Computed values

harmonic transition-state theory on RPBE//rev-vdW-DF2 predicts that the reaction NH* + O* → OH* + N* on Si-terminated HfSi(210) (axes b < c < a) has a log10 of the forward rate constant in s⁻¹ (200 °C, per site at unit coverages) of -5.5, a log10 of the forward rate constant in s⁻¹ (300 °C, per site at unit coverages) of -2.2, a log10 of the forward rate constant in s⁻¹ (400 °C, per site at unit coverages) of 0.0 and a log10 of the backward rate constant in s⁻¹ (300 °C, per site at unit coverages) of 3.7.
r2SCAN meta-GGA predicts that interfacial Fe in the Cu(111)/bcc-Ta(110) coincidence-lattice supercell (one solute atom per 0.78 nm², matched at 14:10 surface cells, rotated by 10.2°, Ta strained by 3.1% and -2.7%) (remark: this method missed its lab check; an idealized interface, with no sites tried inside the Ta; the conductor would break within itself first) has a Rice-Wang change in the work of separation per solute atom (negative if embrittling) (solute on the Cu fracture surface) of 0.29 eV and a change in the work of separation per area (solute on the Cu fracture surface) of 0.06 J/m².
DD-RSH-CAM predicts that a hydrogen interstitial (Hᵢ) in orthorhombic antimony selenide (remark: a lower state may be missing; this method missed its lab check) has a highest stable charge of 1 e and a lowest stable charge of -1 e.
RPBE//rev-vdW-DF2 predicts that Mo(cyclo[CCHCHCHCHCH]) adsorbed on the Mo(321) surface pre-covered with C at 7.2 atoms per square nanometre (1.11 nm² cell) (remark: the same calculation in rev-vdW-DF2 missed its lab check on clean surfaces; the surface itself rearranges; the layer rearranges into a higher form than its reference, and a lower one may exist; an adsorbate's ring lies on the surface, and has nearly left its metal) has a change in adsorption energy from the clean surface (positive if weaker) of -0.40 eV.
r2SCAN meta-GGA gives Si on Hf's site next to a vacancy of O in monoclinic HfO2 (space group P21/c) (on the O site with 3 Hf neighbours at a mean 2.08 Å, net spin 1 μB at charge +1 and 0 μB at charge 0, in a metastable form at charge +1) (remark: one charge is never the lowest (negative U)) a mass-weighted displacement ΔQ between the charge states (+1/0) of 3.23 amu^½ Å and a largest displacement of an atom between the charge states (+1/0) of 0.33 Å.
LAK on r²SCAN geometries predicts that a Ga atom (bonded to 5 O; 3.56 Å from the defect) at an O vacancy (charge +2; the missing O was bonded to 3 Ga; nearest metals Ga at 2.1 Å, Ga at 2.5 Å, Ga at 2.8 Å, Ga at 3.1 Å and Ga at 3.2 Å) in amorphous In-Ga oxide (In:Ga = 1:5) (remark: such values missed their lab check; a learned potential made the glass) has a quadrupole coupling C_Q of ⁷¹Ga of -23.2 MHz.
HSE06 ΔSCF on r²SCAN geometries predicts that an In atom (with a share of the trapped electrons; neighbours O at 2.19, 2.22, 2.40 and 2.44 Å; nearest metal Zn at 2.94 Å; 1.94 Å from the defect) at an O vacancy with one H 2.2 Å away (charge -1; as H on metal; the missing O was bonded to 1 In and 3 Zn; the metals nearest to the vacant site are Zn at 1.5 Å, In at 1.9 Å, Zn at 2.4 Å, Zn at 2.5 Å and Zn at 3.7 Å) in amorphous In-Ga-Zn oxide (In:Ga:Zn = 2:1:2) (remark: not checked against measurements; a learned potential made the glass; metals trap two of the electrons, and in HSE06 such forms are almost never as stable as charge +1; without the cell's charged background, about 0.2 eV higher per unit of positive charge) has a core-level In 3d binding-energy shift (relative to its element's mean in the defect-free film) of -0.22 eV.
r2SCAN meta-GGA predicts that Y on Mo's site in Mo3Si (space group Pm-3n) (remark: not checked against measurements) has a solution energy (against bulk Y and bulk Mo) of 1.77 eV.
rev-vdW-DF2 predicts that Pt(CH₃)₂(CO)₂ adsorbed on Si-terminated PtSi(011) (axes b < a < c) carrying 5.7 preadsorbed Cl per nm² (1.58 nm² cell) (remark: the surface itself rearranges) has a longest Pt-C bond length within the adsorbate of 2.10 Å and a C-O bond length within the adsorbate of 1.15 Å.
PBE0-D3(BJ)/SMD//B3LYP-D4 with 12 explicit outer waters predicts that the ligand-exchange equilibrium [WO₂(C₂H₃O₂)(OH)₂(H₂O)]⁻ + C₂H₄O₂ ⇌ [WO₂(C₂H₃O₂)₂(OH)(H₂O)]⁻ + H₂O in water (ligand, in any protonation state: acetate) (remark: not checked against measurements, and ωB97M-V/SMD's mean absolute error on binding constants is 2.5 log units) has a log10 of the equilibrium constant at 25 °C of 0.7.
rev-vdW-DF2 predicts that an adlayer of CH₃C on the Al-terminated (110) facet of ZrAl₃ in the D0₂₃ structure (1.47 nm² cell) (remark: not checked against measurements) has a mean formation energy per adsorbate (0.7 per nm², against CH4(g) and H2(g)) of 1.97 eV, a mean formation energy per adsorbate (2.7 per nm², against CH4(g) and H2(g)) of 2.07 eV, a mean formation energy per adsorbate (4.1 per nm², against CH4(g) and H2(g)) of 2.09 eV, a mean formation energy per adsorbate (5.4 per nm², against CH4(g) and H2(g)) of 2.15 eV and a mean formation energy per adsorbate (6.8 per nm², against CH4(g) and H2(g)) of 2.22 eV.
HSE06 on r²SCAN geometries gives a Zn atom (bonded to 4 O at 1.95 to 2.03 Å) in amorphous Ga-Zn oxide (Ga:Zn = 1:1) (defect-free, quenched sample 7) (remark: such values missed their lab check; a learned potential made the glass) a quadrupole coupling C_Q of ⁶⁷Zn of 9.9 MHz.
RPBE//rev-vdW-DF2 predicts that H adatom on the Rh(211) surface with an initial Si areal density of 3.7 nm⁻² (1.07 nm² cell) (remark: the same calculation in rev-vdW-DF2 missed its lab check on clean surfaces) has a formation energy (against H2(g)) of -0.44 eV and a change in adsorption energy from the clean surface (positive if weaker) of -0.01 eV.
RPBE//r²SCAN+rVV10 gives the etch step *Ga + *OH + HCl(g) + H2O(g) → *Ga-Cl + H2O(g) + H2O(g) (HCl turning OH into H2O, with H2O as the proton's relay) on GaN(0001) surface with 3/4 ML OH and 1/4 ML H₂O atop the surface Ga atoms (1.05 nm² cell) (remark: not checked against measurements; a barrierless path may exist; the polar slab has an unscreened field; the saddle may be that of another motion; the surface is metastable, as it has a lower form) an activation barrier (from an intermediate) of 0.56 eV, a transition-state energy (relative to the separated reactants) of 0.01 eV and a reverse barrier (from an intermediate) of 0.34 eV.
HSE06 hybrid DFT gives near-interface Fe_Ga in an a-Al₂O₃/a-InGaZnO₄ stack (0.4 Å into the amorphous InGaZnO4 from interface 2, at a site bonded to 5 O) (remark: one site in one model) a net spin moment (charge state -1) of 4 μB, a length of the Fe atom's shortest bond, to O (charge state -1) of 1.911 Å, an intrinsic atomic orbital (IAO) charge of the Fe atom (charge state -1) of 1.37 e and a largest Hirshfeld spin of one atom, on Fe (charge state -1) of 3.65 μB.
r2SCAN meta-GGA predicts that the magnesium–yttrium complex (Mg_Ti–Y_Ti) in anatase titanium dioxide (in its lowest form at each charge) (remark: not checked against measurements) has a relaxation volume (charge -1, Fermi level at the valence band top) of 20.4 Å³, a relaxation volume (charge -1, Fermi level at the conduction band bottom) of 20.9 Å³, a slope of the formation energy with tensile biaxial strain in the (001) plane (charge -1, Fermi level at the valence band top) of -165 meV/%, a slope of the formation energy with tensile strain under uniaxial stress along [100] (charge -1, Fermi level at the valence band top, minimum over orientations) of -82 meV/% and a slope of the formation energy with tensile strain under uniaxial stress along [100] (charge -1, Fermi level at the valence band top, maximum over orientations) of -52 meV/%.
r²SCAN+rVV10 gives polar orthorhombic (Pca21) ZrO2 with La on 6.25% of the cation sites and compensating vacancies on 1.56% of the O sites ((001) film at +2% biaxial strain, one quasi-random Zr30La2O63 cell) a mean Bader charge of Zr of 2.69 e.
r²SCAN+rVV10 predicts that a BaTiO₃-based perovskite alloy with 2 Sr on the Ba sublattice and 2 Hf on the Ti sublattice per 8 formula units (one quasi-random cell, stress-free, space group Cm, pseudocubic axes a ≤ b ≤ c) (remark: not checked against measurements; includes local shifts around the defects) has a mean polar displacement of Ti along a of 0.063 Å, a mean polar displacement of Ti along b of 0.063 Å and a mean polar displacement of Ti along c of 0.163 Å.
HSE06-D3(BJ)//r²SCAN+rVV10 with a ωB97M-V cluster correction gives the reaction O-GaEt2* + H2O2 → O-GaEt(OEt)* + H2O (oxidant's insertion; following O-H* + GaEt3 → O-GaEt2* + C2H6; the grafted Ga is bonded to one O and one OH of the surface) on α-cristobalite SiO₂(101) with a single-silanol surface concentration of 4.9 × 10¹⁴ cm⁻² (1.63 nm² cell) (remark: not checked against measurements; a higher saddle may lie on the way; the saddle covers only a later part of the step; the saddle covers only part of the step) a reverse barrier (from the adsorbed products) of 0.18 eV.
HSE06-D3(BJ)//r²SCAN+rVV10 gives the etch step (*Ge)2(*GeH)Ge• + CF3I(g) → (*Ge)2(*GeH)GeI + CF3(g) (the dangling bond taking I from CF3I) on Ge(100)-(2×1):H with one H per dimer atom (1.28 nm² cell) (remark: this method missed its lab check on barriers; no saddle was found; semilocal DFT tends to lower or remove radicals' barriers; the barrier from the intact adsorbed state is unknown) an overall barrier (largest rise from any state to a later one, desorption included) of 0.11 eV.
DD-r²SCAN predicts that the germanium–zirconium complex (Ge_Y–Zr_Y) in cubic yttrium oxide (in its lowest form at each charge) (remark: not checked against measurements) has a relaxation volume (charge -1, Fermi level at the valence band top) of 1.0 Å³ and a relaxation volume (charge -1, Fermi level at the conduction band bottom) of -3.7 Å³.
r2SCAN meta-GGA predicts that an extra Au atom in hydrogenated amorphous silicon carbonitride (SiCN:H) with 39% H (mean over cells' lowest sites) (remark: not checked against measurements; the glass is a bond-switching model; charge or spin leaves the guest in some cells; a charge between them is left out, as it didn't stay on the guest; inside a band) has a transition level above valence band (+3/+1) of -0.55 eV.
LAK with a full core hole on r²SCAN geometries predicts that an O atom (neighbours Zn at 1.94 Å (which has 4 O), Zn at 1.94 Å (4 O), Zn at 1.98 Å (4 O), Zn at 2.05 Å (4 O)) in InGaZnO₄ (amorphous, low density, 4.75 g/cm³) (defect-free, quenched sample 4, 1 eV broadening, energy scale calibrated to ZnO's measured peak) (remark: not checked against measurements; a learned potential made the glass) has a peak cross-section of the O K-edge absorption (1st of 3 peaks) of 0.91 Mb, a peak cross-section of the O K-edge absorption (2nd of 3 peaks) of 0.85 Mb and a peak cross-section of the O K-edge absorption (3rd of 3 peaks) of 0.43 Mb.
DFT (PBEsol) predicts that the band of the symmetric N-H stretch of weakly hydrogen-bonded NH2 bonded to Si (3 modes per cell) at the reacting site before the step N-H* + Ru(EtCp)(dmpd) → N-Ru(EtCp)* + Hdmpd (dmpd = 2,4-dimethylpentadienyl) on β-Si₃N₄(0001) functionalized with NH₂ at 6.0/nm² and NH at 6.0/nm² (1.5 nm² cell) (remark: not checked against measurements) has an infrared intensity (per cell, field normal to the surface) of 5.8 km/mol.